Relaxed structures from a DFT study of these cases:
- a 2-atom Pd cluster on α-cristobalite SiO2(101) with 4.9 F per nm²
- a single Pd adatom on α-cristobalite SiO2(101) with 4.9 F per nm²
- a 3-atom Pd cluster on α-cristobalite SiO2(101) with 4.9 F per nm²
- a 4-atom Pd cluster on α-cristobalite SiO2(101) with 4.9 F per nm²
- a 5-atom Pd cluster on α-cristobalite SiO2(101) with 4.9 F per nm²
- a 6-atom Pd cluster on α-cristobalite SiO2(101) with 4.9 F per nm²

They can include metastable forms and reference structures, such as a clean host or a free molecule. Learned potentials proposed many of the starting structures, and made any amorphous part.

A slab (F8H8O56Pd3Si32), relaxed in r2SCAN+rVV10 with the first 40 atoms held:
107
Lattice="12.8567 0 0 -2.0524 12.6918 0 0 0 26.7" pbc="T T F"
H 7.08 2.814 2
H 3.353 5.987 2
H -0.375 9.16 2
H 8.755 12.333 2
H 1.73 0.184 2.474
H 10.859 3.357 2.474
H 7.132 6.53 2.474
H 3.405 9.703 2.474
O 5.86 1.102 3.332
O 2.133 4.275 3.332
O 11.262 7.448 3.332
O 7.535 10.621 3.332
Si 6.589 2.542 3.355
Si 2.862 5.715 3.355
Si -0.866 8.888 3.355
Si 8.264 12.061 3.355
Si 2.254 0.294 3.843
O 9.267 0.518 3.774
Si 11.383 3.467 3.843
O 5.539 3.691 3.774
Si 7.656 6.64 3.843
O 1.812 6.864 3.774
Si 3.929 9.813 3.843
O 10.941 10.037 3.774
O 0 2.816 3.898
O 9.129 5.989 3.898
O 5.402 9.162 3.898
O 1.675 12.335 3.898
Si 5.232 0.017 4.345
O 2.383 1.84 4.29
Si 1.505 3.19 4.345
O 11.512 5.013 4.29
Si 10.634 6.363 4.345
O 7.785 8.186 4.29
Si 6.907 9.536 4.345
O 4.058 11.359 4.29
O 7.806 2.578 4.414
O 4.078 5.75 4.414
O 0.351 8.923 4.414
O 9.48 12.096 4.414
Si 9.102 1.718 4.848
Si 5.375 4.892 4.846
Si 1.649 8.064 4.846
Si 10.778 11.238 4.846
O 10.407 2.673 4.867
O 6.68 5.847 4.866
O 2.953 9.02 4.866
O -0.772 12.189 4.866
O 5.253 0.648 5.831
O 1.552 3.85 5.819
O 10.676 6.987 5.833
O 6.941 10.168 5.833
O 8.894 1.134 6.341
O 5.176 4.298 6.332
O 1.444 7.473 6.332
O 10.578 10.646 6.337
O 0.267 2.11 7.242
Si 4.719 0.394 7.33
Si 0.985 3.554 7.301
O 9.338 5.326 7.345
Si 10.118 6.742 7.325
O 5.627 8.473 7.321
Si 6.386 9.897 7.322
O 1.944 11.642 7.37
O 3.675 1.548 7.742
O -0.071 4.701 7.719
O 9.11 7.943 7.7
O 5.351 11.07 7.726
O 11.019 0.666 7.835
Si 9.545 1.308 7.814
Si 5.781 4.463 7.823
Si 2.056 7.62 7.822
Si -1.651 10.832 7.814
O 7.249 3.797 7.901
O 3.528 6.962 7.885
O -0.19 10.154 7.895
O 9.656 2.861 8.229
O 5.937 6.021 8.223
O 2.201 9.174 8.241
O -1.492 12.386 8.206
Si 12.523 1.033 8.29
Si 8.752 4.189 8.322
Si 5.032 7.347 8.308
Si 1.319 10.513 8.333
O 5.965 0.466 8.357
O 2.189 3.597 8.375
O 11.329 6.762 8.389
O 7.594 9.933 8.389
O 8.567 0.508 8.845
Si 3.493 2.756 8.801
O 4.791 3.706 8.841
Si -0.227 5.898 8.793
O 1.076 6.842 8.833
Si 8.903 9.101 8.807
Si 5.183 12.271 8.784
O 10.215 10.064 8.854
F -0.227 1.711 9.7
F 8.787 4.73 9.796
F 5.066 7.907 9.775
F 1.34 11.049 9.81
F 3.287 2.167 10.237
F -0.436 5.305 10.226
F 8.725 8.419 10.205
F 4.94 11.704 10.223
Pd 9.827 0.158 10.845
Pd 9.786 11.319 10.821
Pd 9.166 12.572 12.81

A slab (F8H8O56Pd3Si32), relaxed in r2SCAN+rVV10 with the first 40 atoms held:
107
Lattice="12.8567 0 0 -2.0524 12.6918 0 0 0 26.7" pbc="T T F"
H 7.08 2.814 2
H 3.353 5.987 2
H -0.375 9.16 2
H 8.755 12.333 2
H 1.73 0.184 2.474
H 10.859 3.357 2.474
H 7.132 6.53 2.474
H 3.405 9.703 2.474
O 5.86 1.102 3.332
O 2.133 4.275 3.332
O 11.262 7.448 3.332
O 7.535 10.621 3.332
Si 6.589 2.542 3.355
Si 2.862 5.715 3.355
Si -0.866 8.888 3.355
Si 8.264 12.061 3.355
Si 2.254 0.294 3.843
O 9.267 0.518 3.774
Si 11.383 3.467 3.843
O 5.539 3.691 3.774
Si 7.656 6.64 3.843
O 1.812 6.864 3.774
Si 3.929 9.813 3.843
O 10.941 10.037 3.774
O 0 2.816 3.898
O 9.129 5.989 3.898
O 5.402 9.162 3.898
O 1.675 12.335 3.898
Si 5.232 0.017 4.345
O 2.383 1.84 4.29
Si 1.505 3.19 4.345
O 11.512 5.013 4.29
Si 10.634 6.363 4.345
O 7.785 8.186 4.29
Si 6.907 9.536 4.345
O 4.058 11.359 4.29
O 7.806 2.578 4.414
O 4.078 5.75 4.414
O 0.351 8.923 4.414
O 9.48 12.096 4.414
Si 9.103 1.719 4.846
Si 5.376 4.892 4.848
Si 1.649 8.064 4.846
Si 10.778 11.237 4.846
O 10.409 2.672 4.867
O 6.681 5.847 4.865
O 2.953 9.019 4.866
O -0.775 12.192 4.866
O 5.249 0.653 5.83
O 1.538 3.816 5.834
O 10.678 7.006 5.827
O 6.939 10.159 5.836
O 8.901 1.134 6.339
O 5.173 4.306 6.334
O 1.447 7.47 6.331
O 10.573 10.64 6.33
Si 4.698 0.344 7.314
O 0.275 2.076 7.313
Si 1 3.522 7.326
O 9.418 5.235 7.251
Si 10.128 6.688 7.308
O 5.655 8.428 7.314
Si 6.394 9.864 7.326
O 1.915 11.595 7.285
O -0.06 4.664 7.746
O 9.059 7.815 7.744
Si 9.529 1.268 7.823
O 3.653 1.483 7.766
O 7.275 3.806 7.84
Si 5.788 4.438 7.827
Si 2.06 7.608 7.821
Si -1.668 10.769 7.82
O 5.351 11.016 7.751
O 11.001 0.618 7.873
O 3.532 6.951 7.881
O -0.196 10.112 7.875
Si 12.51 0.974 8.308
O 9.656 2.815 8.273
Si 8.778 4.159 8.266
O 5.928 5.987 8.265
Si 5.037 7.323 8.312
O 2.202 9.159 8.25
Si 1.31 10.494 8.294
O -1.528 12.317 8.258
O 5.926 0.361 8.358
O 2.213 3.566 8.383
O 11.333 6.724 8.379
O 7.614 9.893 8.381
O 8.568 0.45 8.836
Si 3.509 2.706 8.815
O 4.81 3.642 8.818
Si -0.219 5.878 8.798
O 1.081 6.822 8.828
Si 8.91 9.034 8.795
O 10.216 9.97 8.823
Si 5.176 12.232 8.799
F 8.865 4.86 9.695
F 1.345 11.089 9.749
F 12.536 1.551 9.769
F 5.064 7.908 9.77
F -0.43 5.303 10.239
F 8.7 8.455 10.236
F 5.001 11.616 10.243
F 3.273 2.143 10.255
Pd 7.481 1.427 10.961
Pd 7.349 3.886 11.256
Pd 5.84 2.453 12.487

A slab (F8H8O56Pd3Si32), relaxed in r2SCAN+rVV10 with the first 40 atoms held:
107
Lattice="12.8567 0 0 -2.0524 12.6918 0 0 0 26.7" pbc="T T F"
H 7.08 2.814 2
H 3.353 5.987 2
H -0.375 9.16 2
H 8.755 12.333 2
H 1.73 0.184 2.474
H 10.859 3.357 2.474
H 7.132 6.53 2.474
H 3.405 9.703 2.474
O 5.86 1.102 3.332
O 2.133 4.275 3.332
O 11.262 7.448 3.332
O 7.535 10.621 3.332
Si 6.589 2.542 3.355
Si 2.862 5.715 3.355
Si -0.866 8.888 3.355
Si 8.264 12.061 3.355
Si 2.254 0.294 3.843
O 9.267 0.518 3.774
Si 11.383 3.467 3.843
O 5.539 3.691 3.774
Si 7.656 6.64 3.843
O 1.812 6.864 3.774
Si 3.929 9.813 3.843
O 10.941 10.037 3.774
O 0 2.816 3.898
O 9.129 5.989 3.898
O 5.402 9.162 3.898
O 1.675 12.335 3.898
Si 5.232 0.017 4.345
O 2.383 1.84 4.29
Si 1.505 3.19 4.345
O 11.512 5.013 4.29
Si 10.634 6.363 4.345
O 7.785 8.186 4.29
Si 6.907 9.536 4.345
O 4.058 11.359 4.29
O 7.806 2.578 4.414
O 4.078 5.75 4.414
O 0.351 8.923 4.414
O 9.48 12.096 4.414
Si 9.104 1.718 4.848
Si 5.376 4.892 4.847
Si 1.649 8.065 4.846
Si 10.778 11.238 4.846
O 10.408 2.673 4.865
O 6.681 5.845 4.867
O 2.953 9.019 4.866
O -0.775 12.193 4.866
O 5.266 0.645 5.833
O 1.532 3.818 5.834
O 10.675 7.009 5.825
O 6.935 10.163 5.834
O 8.9 1.13 6.333
O 5.171 4.311 6.342
O 1.444 7.469 6.331
O 10.575 10.643 6.33
Si 4.708 0.35 7.316
O 0.252 2.101 7.332
Si 0.978 3.541 7.322
O 9.398 5.261 7.262
Si 10.113 6.711 7.306
O 5.626 8.452 7.308
Si 6.372 9.889 7.321
O 1.886 11.622 7.293
O 3.665 1.52 7.718
O -0.063 4.696 7.742
O 9.053 7.851 7.727
O 5.33 11.044 7.73
Si 9.507 1.266 7.828
Si 5.798 4.472 7.824
Si 2.048 7.625 7.824
Si -1.681 10.786 7.825
O 10.984 0.615 7.885
O 7.274 3.835 7.872
O 3.516 6.962 7.899
O -0.211 10.124 7.898
O 9.667 2.826 8.232
O 2.194 9.179 8.236
O -1.532 12.339 8.246
Si 12.488 0.984 8.315
Si 8.791 4.168 8.28
O 5.914 6.016 8.265
Si 5.021 7.354 8.316
Si 1.298 10.511 8.301
O 5.905 0.372 8.39
O 2.207 3.589 8.374
O 11.317 6.75 8.379
O 7.586 9.907 8.384
O 8.537 0.469 8.823
Si 3.5 2.725 8.768
O 4.817 3.665 8.837
Si -0.235 5.906 8.799
O 1.063 6.852 8.836
Si 8.89 9.058 8.791
O 10.189 10.006 8.826
Si 5.17 12.24 8.818
F 8.919 4.848 9.715
F 12.527 1.552 9.781
F 5.054 7.937 9.773
F 1.346 11.096 9.759
F 3.307 2.147 10.221
F -0.45 5.319 10.235
F 8.69 8.463 10.226
F 4.97 11.588 10.228
Pd 5.905 2.538 10.776
Pd 8.25 3.156 11.311
Pd 7.187 1.31 12.464

A slab (F8H8O56Pd3Si32, net moment 2 μB), relaxed in r2SCAN+rVV10 with the first 40 atoms held:
107
Lattice="12.8567 0 0 -2.0524 12.6918 0 0 0 26.7" pbc="T T F"
H 7.08 2.814 2
H 3.353 5.987 2
H -0.375 9.16 2
H 8.755 12.333 2
H 1.73 0.184 2.474
H 10.859 3.357 2.474
H 7.132 6.53 2.474
H 3.405 9.703 2.474
O 5.86 1.102 3.332
O 2.133 4.275 3.332
O 11.262 7.448 3.332
O 7.535 10.621 3.332
Si 6.589 2.542 3.355
Si 2.862 5.715 3.355
Si -0.866 8.888 3.355
Si 8.264 12.061 3.355
Si 2.254 0.294 3.843
O 9.267 0.518 3.774
Si 11.383 3.467 3.843
O 5.539 3.691 3.774
Si 7.656 6.64 3.843
O 1.812 6.864 3.774
Si 3.929 9.813 3.843
O 10.941 10.037 3.774
O 0 2.816 3.898
O 9.129 5.989 3.898
O 5.402 9.162 3.898
O 1.675 12.335 3.898
Si 5.232 0.017 4.345
O 2.383 1.84 4.29
Si 1.505 3.19 4.345
O 11.512 5.013 4.29
Si 10.634 6.363 4.345
O 7.785 8.186 4.29
Si 6.907 9.536 4.345
O 4.058 11.359 4.29
O 7.806 2.578 4.414
O 4.078 5.75 4.414
O 0.351 8.923 4.414
O 9.48 12.096 4.414
Si 9.103 1.719 4.848
Si 5.376 4.892 4.846
Si 1.649 8.064 4.845
Si 10.778 11.237 4.845
O 10.406 2.674 4.866
O 6.68 5.847 4.865
O 2.953 9.02 4.866
O -0.772 12.188 4.865
O 5.255 0.65 5.831
O 1.549 3.845 5.821
O 10.671 6.988 5.833
O 6.942 10.166 5.833
O 8.9 1.136 6.343
O 5.175 4.299 6.332
O 1.445 7.475 6.332
O 10.575 10.64 6.332
O 0.257 2.107 7.244
Si 4.709 0.386 7.324
Si 0.98 3.548 7.301
O 9.338 5.318 7.337
Si 10.112 6.737 7.325
O 5.632 8.465 7.32
Si 6.388 9.891 7.321
O 1.937 11.632 7.347
O 3.664 1.537 7.74
O -0.072 4.699 7.719
O 9.1 7.931 7.71
O 5.347 11.06 7.72
Si 9.543 1.307 7.819
Si 5.778 4.458 7.825
Si 2.054 7.62 7.823
Si -1.651 10.825 7.808
O 11.015 0.665 7.857
O 7.247 3.796 7.903
O 3.526 6.963 7.887
O -0.192 10.146 7.888
O 9.651 2.858 8.24
O 5.928 6.014 8.234
O 2.201 9.173 8.245
O -1.485 12.383 8.185
Si 12.525 1.025 8.297
Si 8.75 4.189 8.323
Si 5.031 7.344 8.31
Si 1.316 10.512 8.323
O 5.947 0.448 8.362
O 2.186 3.589 8.374
O 11.324 6.756 8.388
O 7.594 9.931 8.39
O 8.556 0.506 8.841
Si 3.488 2.746 8.799
O 4.788 3.692 8.836
Si -0.23 5.897 8.792
O 1.071 6.843 8.831
Si 8.903 9.098 8.812
O 10.22 10.051 8.847
Si 5.176 12.265 8.773
F -0.2 1.712 9.702
F 8.785 4.744 9.791
F 5.065 7.912 9.774
F 1.34 11.066 9.793
F 3.283 2.159 10.235
F -0.435 5.304 10.226
F 8.719 8.429 10.214
F 4.961 11.696 10.219
Pd 9.846 11.374 10.754
Pd 9.73 0.027 10.879
Pd 11.375 0.202 12.667

A slab (F8H8O56Pd3Si32), relaxed in r2SCAN+rVV10 with the first 40 atoms held:
107
Lattice="12.8567 0 0 -2.0524 12.6918 0 0 0 26.7" pbc="T T F"
H 7.08 2.814 2
H 3.353 5.987 2
H -0.375 9.16 2
H 8.755 12.333 2
H 1.73 0.184 2.474
H 10.859 3.357 2.474
H 7.132 6.53 2.474
H 3.405 9.703 2.474
O 5.86 1.102 3.332
O 2.133 4.275 3.332
O 11.262 7.448 3.332
O 7.535 10.621 3.332
Si 6.589 2.542 3.355
Si 2.862 5.715 3.355
Si -0.866 8.888 3.355
Si 8.264 12.061 3.355
Si 2.254 0.294 3.843
O 9.267 0.518 3.774
Si 11.383 3.467 3.843
O 5.539 3.691 3.774
Si 7.656 6.64 3.843
O 1.812 6.864 3.774
Si 3.929 9.813 3.843
O 10.941 10.037 3.774
O 0 2.816 3.898
O 9.129 5.989 3.898
O 5.402 9.162 3.898
O 1.675 12.335 3.898
Si 5.232 0.017 4.345
O 2.383 1.84 4.29
Si 1.505 3.19 4.345
O 11.512 5.013 4.29
Si 10.634 6.363 4.345
O 7.785 8.186 4.29
Si 6.907 9.536 4.345
O 4.058 11.359 4.29
O 7.806 2.578 4.414
O 4.078 5.75 4.414
O 0.351 8.923 4.414
O 9.48 12.096 4.414
Si 9.104 1.719 4.847
Si 5.376 4.892 4.846
Si 1.649 8.064 4.846
Si 10.778 11.236 4.848
O 10.408 2.672 4.867
O 6.68 5.846 4.867
O 2.953 9.02 4.866
O -0.774 12.192 4.865
O 5.261 0.648 5.833
O 1.547 3.836 5.826
O 10.66 6.991 5.834
O 6.939 10.167 5.832
O 8.903 1.136 6.341
O 5.172 4.296 6.331
O 1.446 7.469 6.33
O 10.576 10.644 6.332
Si 4.708 0.368 7.321
O 0.27 2.093 7.269
Si 0.988 3.542 7.309
O 9.364 5.284 7.321
Si 10.106 6.722 7.326
O 5.635 8.447 7.305
Si 6.392 9.874 7.32
O 1.935 11.617 7.327
O 3.663 1.518 7.743
O -0.07 4.681 7.731
O 9.064 7.876 7.742
O 5.341 11.037 7.724
Si 9.532 1.297 7.823
Si 5.782 4.448 7.822
Si 2.057 7.612 7.821
Si -1.666 10.782 7.824
O 11.008 0.656 7.874
O 7.252 3.786 7.889
O 3.528 6.952 7.883
O -0.189 10.131 7.875
O 5.929 6 8.24
O 2.205 9.164 8.245
O -1.505 12.344 8.222
Si 12.525 0.991 8.279
O 9.65 2.842 8.261
Si 8.754 4.177 8.318
Si 5.034 7.334 8.303
Si 1.314 10.5 8.31
O 5.937 0.417 8.372
O 2.195 3.579 8.379
O 11.328 6.746 8.38
O 7.597 9.91 8.383
O 8.547 0.494 8.835
Si 3.497 2.731 8.799
O 4.8 3.671 8.835
Si -0.23 5.891 8.793
O 1.077 6.829 8.829
Si 8.906 9.077 8.823
O 10.225 9.992 8.83
Si 5.177 12.246 8.77
F -0.202 1.651 9.721
F 8.778 4.749 9.78
F 5.067 7.912 9.765
F 1.346 11.07 9.775
F 3.282 2.146 10.236
F -0.436 5.3 10.228
F 8.695 8.441 10.237
F 4.981 11.677 10.227
Pd 7.552 12.082 10.787
Pd 9.905 12.668 11.325
Pd 8.792 10.898 12.54

A slab (F8H8O56Pd3Si32), relaxed in r2SCAN+rVV10 with the first 40 atoms held:
107
Lattice="12.8567 0 0 -2.0524 12.6918 0 0 0 26.7" pbc="T T F"
H 7.08 2.814 2
H 3.353 5.987 2
H -0.375 9.16 2
H 8.755 12.333 2
H 1.73 0.184 2.474
H 10.859 3.357 2.474
H 7.132 6.53 2.474
H 3.405 9.703 2.474
O 5.86 1.102 3.332
O 2.133 4.275 3.332
O 11.262 7.448 3.332
O 7.535 10.621 3.332
Si 6.589 2.542 3.355
Si 2.862 5.715 3.355
Si -0.866 8.888 3.355
Si 8.264 12.061 3.355
Si 2.254 0.294 3.843
O 9.267 0.518 3.774
Si 11.383 3.467 3.843
O 5.539 3.691 3.774
Si 7.656 6.64 3.843
O 1.812 6.864 3.774
Si 3.929 9.813 3.843
O 10.941 10.037 3.774
O 0 2.816 3.898
O 9.129 5.989 3.898
O 5.402 9.162 3.898
O 1.675 12.335 3.898
Si 5.232 0.017 4.345
O 2.383 1.84 4.29
Si 1.505 3.19 4.345
O 11.512 5.013 4.29
Si 10.634 6.363 4.345
O 7.785 8.186 4.29
Si 6.907 9.536 4.345
O 4.058 11.359 4.29
O 7.806 2.578 4.414
O 4.078 5.75 4.414
O 0.351 8.923 4.414
O 9.48 12.096 4.414
Si 9.103 1.718 4.844
Si 5.38 4.892 4.848
Si 1.648 8.065 4.846
Si 10.778 11.238 4.846
O 10.407 2.673 4.867
O 6.68 5.851 4.862
O 2.952 9.019 4.865
O -0.775 12.192 4.866
O 5.249 0.641 5.837
O 1.527 3.81 5.84
O 10.669 6.992 5.833
O 6.94 10.176 5.83
O 8.892 1.117 6.325
O 5.214 4.288 6.33
O 1.434 7.475 6.332
O 10.569 10.644 6.331
Si 4.669 0.371 7.318
O 0.174 2.111 7.296
Si 0.939 3.537 7.318
O 9.335 5.292 7.302
Si 10.089 6.723 7.312
O 5.565 8.487 7.257
Si 6.343 9.901 7.303
O 1.868 11.629 7.307
O 3.619 1.527 7.722
O -0.096 4.71 7.713
O 9.043 7.886 7.701
O 5.32 11.08 7.707
Si 9.485 1.276 7.82
Si 5.773 4.483 7.841
Si 2.023 7.631 7.83
Si -1.705 10.801 7.831
O 10.945 0.598 7.915
O 3.489 6.969 7.916
O -0.239 10.136 7.928
O 7.244 3.822 7.979
O 9.652 2.834 8.211
O 5.911 6.058 8.17
O 2.166 9.185 8.246
O -1.556 12.357 8.241
Si 12.455 0.996 8.307
Si 8.772 4.172 8.308
Si 5.001 7.374 8.282
Si 1.276 10.521 8.316
O 5.869 0.406 8.397
O 2.124 3.55 8.411
O 11.282 6.748 8.397
O 7.535 9.9 8.394
O 8.478 0.536 8.833
Si 3.462 2.736 8.784
O 4.741 3.698 8.783
Si -0.261 5.902 8.791
O 1.028 6.86 8.833
Si 8.858 9.072 8.781
O 10.144 10.037 8.83
Si 5.138 12.265 8.788
F 5.069 8.021 9.719
F 12.509 1.58 9.766
F 8.959 4.736 9.783
F 1.334 11.103 9.775
F 3.31 2.137 10.23
F -0.462 5.297 10.222
F 8.668 8.442 10.207
F 4.947 11.656 10.219
Pd 7.061 5.484 11.11
Pd 5.481 3.669 11.769
Pd 4.818 6.012 11.926

A slab (F8H8O56Pd3Si32), relaxed in r2SCAN+rVV10 with the first 40 atoms held:
107
Lattice="12.8567 0 0 -2.0524 12.6918 0 0 0 26.7" pbc="T T F"
H 7.08 2.814 2
H 3.353 5.987 2
H -0.375 9.16 2
H 8.755 12.333 2
H 1.73 0.184 2.474
H 10.859 3.357 2.474
H 7.132 6.53 2.474
H 3.405 9.703 2.474
O 5.86 1.102 3.332
O 2.133 4.275 3.332
O 11.262 7.448 3.332
O 7.535 10.621 3.332
Si 6.589 2.542 3.355
Si 2.862 5.715 3.355
Si -0.866 8.888 3.355
Si 8.264 12.061 3.355
Si 2.254 0.294 3.843
O 9.267 0.518 3.774
Si 11.383 3.467 3.843
O 5.539 3.691 3.774
Si 7.656 6.64 3.843
O 1.812 6.864 3.774
Si 3.929 9.813 3.843
O 10.941 10.037 3.774
O 0 2.816 3.898
O 9.129 5.989 3.898
O 5.402 9.162 3.898
O 1.675 12.335 3.898
Si 5.232 0.017 4.345
O 2.383 1.84 4.29
Si 1.505 3.19 4.345
O 11.512 5.013 4.29
Si 10.634 6.363 4.345
O 7.785 8.186 4.29
Si 6.907 9.536 4.345
O 4.058 11.359 4.29
O 7.806 2.578 4.414
O 4.078 5.75 4.414
O 0.351 8.923 4.414
O 9.48 12.096 4.414
Si 9.106 1.721 4.846
Si 1.651 8.065 4.847
Si 10.779 11.239 4.84
O 10.407 2.678 4.866
Si 5.371 4.886 4.85
O 6.678 5.843 4.865
O 2.954 9.021 4.865
O -0.776 12.194 4.868
O 5.239 0.667 5.819
O 1.502 3.863 5.799
O 10.681 6.992 5.836
O 6.95 10.166 5.832
O 8.95 1.13 6.342
O 5.158 4.287 6.335
O 1.472 7.492 6.346
O 10.577 10.645 6.328
Si 4.741 0.48 7.349
Si 1.129 3.602 7.341
Si 10.169 6.721 7.339
Si 6.44 9.906 7.339
O 0.378 2.161 7.43
O 9.43 5.288 7.36
O 5.724 8.461 7.38
O 1.968 11.715 7.42
Si 9.577 1.29 7.824
O 3.732 1.645 7.765
O 7.296 3.784 7.791
Si 5.811 4.427 7.802
O 0.044 4.72 7.793
Si 2.112 7.668 7.822
O 9.125 7.875 7.765
O -0.136 10.141 7.81
Si -1.612 10.783 7.79
O 5.391 11.047 7.763
O 11.077 0.685 7.887
O 3.58 7.005 7.883
O 2.445 3.72 8.22
O 5.981 5.989 8.203
O 2.263 9.226 8.229
O -1.455 12.338 8.217
O 6.056 0.502 8.291
Si 12.593 0.998 8.304
O 9.688 2.84 8.265
Si 8.773 4.161 8.296
Si 5.092 7.323 8.321
Si 1.346 10.545 8.312
O 11.397 6.767 8.386
O 7.688 9.971 8.364
O 8.641 0.474 8.844
Si -0.142 5.945 8.815
Si 8.969 9.101 8.799
O 10.292 10.018 8.84
Si 5.232 12.295 8.776
O 4.924 3.677 8.924
O 1.137 6.918 8.865
Si 3.526 2.704 9.064
F 8.711 4.705 9.775
F 5.134 7.82 9.817
F 1.258 11.032 9.811
F -0.224 1.428 9.852
F 4.255 1.594 10.176
F 8.74 8.544 10.247
F 4.958 11.745 10.22
F -0.349 5.385 10.273
Pd 2.062 1.285 10.396
Pd 2.508 3.843 10.869
Pd 4.977 4.598 10.898

A slab (F8H8O56Pd3Si32), relaxed in PBEsol with the first 40 atoms held:
107
Lattice="12.8567 0 0 -2.0524 12.6918 0 0 0 26.7" pbc="T T F"
H 7.08 2.814 2
H 3.353 5.987 2
H -0.375 9.16 2
H 8.755 12.333 2
H 1.73 0.184 2.474
H 10.859 3.357 2.474
H 7.132 6.53 2.474
H 3.405 9.703 2.474
O 5.86 1.102 3.332
O 2.133 4.275 3.332
O 11.262 7.448 3.332
O 7.535 10.621 3.332
Si 6.589 2.542 3.355
Si 2.862 5.715 3.355
Si -0.866 8.888 3.355
Si 8.264 12.061 3.355
Si 2.254 0.294 3.843
O 9.267 0.518 3.774
Si 11.383 3.467 3.843
O 5.539 3.691 3.774
Si 7.656 6.64 3.843
O 1.812 6.864 3.774
Si 3.929 9.813 3.843
O 10.941 10.037 3.774
O 0 2.816 3.898
O 9.129 5.989 3.898
O 5.402 9.162 3.898
O 1.675 12.335 3.898
Si 5.232 0.017 4.345
O 2.383 1.84 4.29
Si 1.505 3.19 4.345
O 11.512 5.013 4.29
Si 10.634 6.363 4.345
O 7.785 8.186 4.29
Si 6.907 9.536 4.345
O 4.058 11.359 4.29
O 7.806 2.578 4.414
O 4.078 5.75 4.414
O 0.351 8.923 4.414
O 9.48 12.096 4.414
Si 9.106 1.718 4.856
O 10.413 2.676 4.883
Si 5.381 4.89 4.862
O 6.687 5.85 4.88
Si 1.652 8.064 4.858
O 2.959 9.021 4.882
Si 10.781 11.237 4.858
O -0.768 12.194 4.882
O 5.257 0.638 5.847
O 1.53 3.809 5.848
O 10.663 6.98 5.848
O 6.94 10.167 5.843
O 8.896 1.126 6.35
O 5.201 4.304 6.36
O 1.439 7.48 6.354
O 10.575 10.65 6.354
Si 4.687 0.385 7.342
O 0.18 2.127 7.345
Si 0.955 3.552 7.341
Si 10.102 6.736 7.346
O 5.591 8.482 7.328
Si 6.362 9.906 7.334
O 9.334 5.307 7.379
O 1.878 11.643 7.358
O 3.639 1.555 7.732
O -0.082 4.735 7.731
O 9.059 7.913 7.729
O 5.328 11.088 7.73
Si 9.498 1.284 7.85
O 10.959 0.593 7.944
Si 5.773 4.482 7.877
O 3.508 6.959 7.938
Si 2.042 7.64 7.855
Si -1.685 10.817 7.857
O 7.242 3.795 7.989
O -0.222 10.131 7.954
O 5.94 6.051 8.248
O 9.671 2.845 8.259
O 2.201 9.196 8.281
O -1.52 12.374 8.274
O 5.893 0.435 8.424
Si 12.467 1.005 8.358
O 2.146 3.582 8.436
Si 8.76 4.168 8.365
O 11.304 6.783 8.429
Si 5.015 7.369 8.352
O 7.562 9.942 8.424
Si 1.29 10.526 8.367
Si 3.473 2.744 8.826
Si -0.242 5.92 8.826
Si 8.881 9.098 8.82
Si 5.153 12.272 8.823
O 8.501 0.543 8.882
O 4.756 3.713 8.858
O 1.054 6.879 8.882
O 10.172 10.065 8.881
F 12.507 1.565 9.834
F 5.056 7.979 9.809
F 1.335 11.084 9.844
F 8.886 4.702 9.868
F 3.282 2.119 10.26
F -0.451 5.312 10.263
F 8.682 8.476 10.255
F 4.95 11.666 10.262
Pd 7.045 5.386 11.299
Pd 5.544 3.647 12.194
Pd 5.025 5.995 12.502

A slab (F8H8O56Pd3Si32), relaxed in rev-vdW-DF2 with the first 40 atoms held:
107
Lattice="12.8567 0 0 -2.0524 12.6918 0 0 0 26.7" pbc="T T F"
H 7.08 2.814 2
H 3.353 5.987 2
H -0.375 9.16 2
H 8.755 12.333 2
H 1.73 0.184 2.474
H 10.859 3.357 2.474
H 7.132 6.53 2.474
H 3.405 9.703 2.474
O 5.86 1.102 3.332
O 2.133 4.275 3.332
O 11.262 7.448 3.332
O 7.535 10.621 3.332
Si 6.589 2.542 3.355
Si 2.862 5.715 3.355
Si -0.866 8.888 3.355
Si 8.264 12.061 3.355
Si 2.254 0.294 3.843
O 9.267 0.518 3.774
Si 11.383 3.467 3.843
O 5.539 3.691 3.774
Si 7.656 6.64 3.843
O 1.812 6.864 3.774
Si 3.929 9.813 3.843
O 10.941 10.037 3.774
O 0 2.816 3.898
O 9.129 5.989 3.898
O 5.402 9.162 3.898
O 1.675 12.335 3.898
Si 5.232 0.017 4.345
O 2.383 1.84 4.29
Si 1.505 3.19 4.345
O 11.512 5.013 4.29
Si 10.634 6.363 4.345
O 7.785 8.186 4.29
Si 6.907 9.536 4.345
O 4.058 11.359 4.29
O 7.806 2.578 4.414
O 4.078 5.75 4.414
O 0.351 8.923 4.414
O 9.48 12.096 4.414
Si 9.104 1.715 4.862
O 10.415 2.674 4.893
Si 5.38 4.888 4.868
O 6.689 5.85 4.89
Si 1.65 8.061 4.865
O 2.96 9.02 4.892
Si 10.779 11.234 4.864
O -0.767 12.193 4.892
O 5.257 0.648 5.847
O 1.529 3.82 5.848
O 10.667 6.999 5.844
O 6.94 10.179 5.842
O 8.883 1.106 6.351
O 5.196 4.284 6.361
O 1.426 7.462 6.356
O 10.563 10.632 6.357
Si 4.668 0.382 7.336
O 0.179 2.108 7.321
Si 0.937 3.549 7.335
O 9.328 5.286 7.323
Si 10.081 6.729 7.332
O 5.579 8.467 7.29
Si 6.341 9.903 7.326
O 1.869 11.627 7.332
O 3.606 1.547 7.724
O -0.118 4.721 7.727
O 9.02 7.894 7.72
O 5.293 11.078 7.725
O 10.958 0.564 7.938
Si 9.494 1.26 7.852
Si 5.772 4.461 7.88
O 3.501 6.927 7.936
Si 2.034 7.616 7.86
Si -1.692 10.789 7.862
O 7.244 3.775 8.002
O -0.225 10.099 7.951
O 5.943 6.036 8.246
Si 12.469 0.987 8.345
O 9.681 2.826 8.251
Si 8.774 4.16 8.345
Si 5.013 7.355 8.33
O 2.206 9.177 8.277
O -1.517 12.351 8.275
O 5.867 0.432 8.432
O 2.124 3.587 8.441
O 11.273 6.774 8.433
O 7.533 9.931 8.432
Si 1.291 10.509 8.353
Si 3.45 2.736 8.826
Si -0.272 5.906 8.83
Si 8.852 9.078 8.822
Si 5.128 12.262 8.828
O 8.488 0.524 8.884
O 4.746 3.694 8.861
O 1.034 6.859 8.885
O 10.155 10.036 8.883
F 12.51 1.571 9.818
F 8.93 4.737 9.83
F 5.061 7.995 9.781
F 1.341 11.09 9.828
F 3.255 2.099 10.261
F -0.483 5.286 10.267
F 8.65 8.439 10.257
F 4.922 11.642 10.267
Pd 7.041 5.457 11.388
Pd 5.575 3.602 12.172
Pd 4.855 5.944 12.404
